Simulation summary

| Crystal | Symmetry | Theory | Remark | Result |
|---|---|---|---|---|
| MnPt$_{5}$Cu$_{4}$ | Pmma, no. 51 | r2SCAN meta-GGA | elastically unstable | density 15.6 g/cm³ |
| La$_{2}$Ni$_{4}$Ga$_{3}$ | Cmce, no. 64 | r2SCAN meta-GGA | - | electric field gradient V$_{zz}$ at La 8.76 ×10²¹ V/m²; asymmetry parameter of the electric field gradient at La 0.23; modulus of the lanthanum nuclear quadrupole coupling e²Qq/h 43.6 MHz; max. NQR freq. (La) 9.30 MHz |